[PBE+D3(BJ)] TiSiS2 [No. 25], uniaxial [100] strain of +0.5%: calculated band gap = 0.00 eV
[PBE+D3] ordered In0.5Ga0.25Al0.25Sb [No. 115]: calculated band gap = 0.00 eV